Computed values

compound  space group  theory  result
Sr₃AsCl₃  Pm3̄m, #221  derived from a search for surface states (r²SCAN+rVV10)  surface-to-bulk band gap ratio (semilocal DFT) 88 %
Sc₂Te₂Se  R3̄m, #166  DFT-r2SCAN  average volume per atom 28 Å3/atom